Calculations on AlH2⁻ formation through loss of neutral NCO in DEA to gaseous AlH2(NCO) with r2SCAN-D4//ωB97X-D3(BJ) (remark: not checked against measurements) yield a 0 K thermochemical threshold energy of 4.22 eV.
Calculations on the OH⁺ + Pt(OH) + 2e⁻ fragmentation channel of gas-phase Pt(OH)2 under electron impact with r2SCAN-D4//ωB97X-D3(BJ) (remark: not checked against measurements; a ground state's spin is unsure) yield a 0 K thermochemical threshold energy of 16.68 eV.
Calculations on C2H3⁻ formation by dissociative electron capture in gaseous GeH3(vinyl) with loss of neutral GeH3 with r2SCAN-D4//ωB97X-D3(BJ) (remark: not checked against measurements) yield a 0 K thermochemical threshold energy of 2.91 eV.
With B2GP-PLYP-D3(BJ)//ωB97X-D3(BJ), we obtain for the gas-phase ion-pair formation e⁻ + NiCl2(cod) → NiCl2⁻ + cod⁺ + e⁻ (cod: 1,5-cyclooctadiene) (remark: not checked against measurements) a 0 K thermochemical threshold energy of 6.39 eV.
With B2GP-PLYP-D3(BJ)//ωB97X-D3(BJ), we obtain for the electron-induced ionization and fragmentation of an isolated Co(OAc) molecule into atomic cobalt and a rearranged OAc⁺ ion (2 outgoing electrons) (remark: not checked against measurements; spin-contaminated; an electronic state is unsure) a 0 K thermochemical threshold energy of 10.92 eV.
Calculations on the gas-phase dissociative ionization e⁻ + AcOEt → OEt⁺ (rearranged) + CH3CO + 2 e⁻ (parent molecule: ethyl acetate) with B2GP-PLYP-D3(BJ)//ωB97X-D3(BJ) (remark: this method's mean absolute error is over its lab check's limit) yield a 0 K thermochemical threshold energy of 10.44 eV.
With ωB97M-V//ωB97X-D3(BJ), we obtain for the C2H4⁺ + AlCl3 + 2e⁻ fragmentation channel of gas-phase AlCl3(C2H4) under electron impact (remark: not checked against measurements) a 0 K thermochemical threshold energy of 10.81 eV.
Calculations on F atom elimination from Si(SiH3)F upon gas-phase electron capture to leave the Si(SiH3)⁻ anion with ωB97M-V//ωB97X-D3(BJ) (remark: not checked against measurements) yield a 0 K thermochemical threshold energy of 4.39 eV.
Calculations on the gas-phase dissociative electron attachment e⁻ + AlMe3(NHMe2) → AlMe3⁻ + HNMe2 with B2GP-PLYP-D3(BJ)//ωB97X-D3(BJ) (remark: not checked against measurements) yield a 0 K thermochemical threshold energy of 1.30 eV.
With PBE0-D3(BJ)//ωB97X-D3(BJ), we obtain for the gas-phase dissociative ionization e⁻ + SeCl(SMe) → Se(SMe) + Cl⁺ + 2 e⁻ (remark: not checked against measurements) a 0 K thermochemical threshold energy of 15.37 eV.
Calculations on the gas-phase EI fragmentation Si(CF3)4 + e⁻ → [Si(CF3)3]⁺ (rearrangement ion) + CF3 + 2e⁻ with r2SCAN-D4//ωB97X-D3(BJ) (remark: not checked against measurements) yield a 0 K thermochemical threshold energy of 9.79 eV.
With B2GP-PLYP-D3(BJ)//ωB97X-D3(BJ), we obtain for the OH⁺ + CF3CH2 + 2e⁻ fragmentation channel of gas-phase CF3CH2OH under electron impact (parent molecule: 2,2,2-trifluoroethanol) (remark: this method's mean absolute error is over its lab check's limit) a 0 K thermochemical threshold energy of 16.86 eV.
Calculations on the gas-phase ion-pair formation e⁻ + SnMe3(OSiH3) → SnMe3⁺ + SiH3O⁻ + e⁻ with PBE0-D3(BJ)//ωB97X-D3(BJ) (remark: not checked against measurements) yield a 0 K thermochemical threshold energy of 7.45 eV.
With B2GP-PLYP-D3(BJ)//ωB97X-D3(BJ), we obtain for the electron-induced dipolar dissociation of gaseous GeClI2 into I⁻ and GeClI⁺ (remark: not checked against measurements) a 0 K thermochemical threshold energy of 7.45 eV.
Calculations on the gas-phase dissociative electron attachment e⁻ + AlCl2(NMe2) → AlCl2⁻ + NMe2 with r2SCAN-D4//ωB97X-D3(BJ) (remark: not checked against measurements) yield a 0 K thermochemical threshold energy of 1.60 eV.
With B2GP-PLYP-D3(BJ)//ωB97X-D3(BJ), we obtain for the gas-phase ion-pair formation e⁻ + TMDSO → (CH3)2SiHOSiH(CH2)CH3⁺ (rearranged) + H⁻ + e⁻ (parent molecule: 1,1,3,3-tetramethyldisiloxane) (remark: not checked against measurements) a 0 K thermochemical threshold energy of 9.21 eV.
Calculations on dissociative ionization of gaseous HNiPr2 by electron impact to give rearranged NiPr2⁺, neutral H and 2 outgoing electrons (parent molecule: diisopropylamine) with B2GP-PLYP-D3(BJ)//ωB97X-D3(BJ) (remark: this method's mean absolute error is over its lab check's limit) yield a 0 K thermochemical threshold energy of 8.95 eV.
With CCSD(T)//ωB97X-D3(BJ), we obtain for the gas-phase dissociative ionization e⁻ + GaMe(NH2) → Ga(NH2)⁺ + CH3 + 2 e⁻ (remark: not checked against measurements) a 0 K thermochemical threshold energy of 9.67 eV.
Calculations on the gas-phase ion-pair formation e⁻ + CrBr3 → CrBr2⁺ + Br⁻ + e⁻ with r2SCAN-D4//ωB97X-D3(BJ) (remark: not checked against measurements) yield a 0 K thermochemical threshold energy of 8.36 eV.
With r2SCAN-D4//ωB97X-D3(BJ), we obtain for the electron-induced dipolar dissociation of gaseous SiHClI into I⁻ and SiHCl⁺ (remark: not checked against measurements) a 0 K thermochemical threshold energy of 8.14 eV.
Calculations on the InH(NH3) + H⁺ + 2e⁻ channel in the electron ionization of gas-phase InH2(NH3) with PBE0-D3(BJ)//ωB97X-D3(BJ) (remark: not checked against measurements) yield a 0 K thermochemical threshold energy of 15.26 eV.
Calculations on the gas-phase dissociative ionization e⁻ + nBuSH → nBu + SH⁺ + 2 e⁻ (parent molecule: 1-butanethiol) with B2GP-PLYP-D3(BJ)//ωB97X-D3(BJ) (remark: not checked against measurements) yield a 0 K thermochemical threshold energy of 13.34 eV.
Calculations on the gas-phase dissociative electron attachment e⁻ + Si(iBu)Cl2 → Si(iBu)Cl + Cl⁻ with CCSD(T)//ωB97X-D3(BJ) (remark: not checked against measurements) yield a 0 K thermochemical threshold energy of -0.19 eV.
With ωB97M-V//ωB97X-D3(BJ), we obtain for the gas-phase dissociative electron attachment e⁻ + SiHMeCl2 → SiMeCl2⁻ + H (remark: not checked against measurements) a 0 K thermochemical threshold energy of 1.67 eV.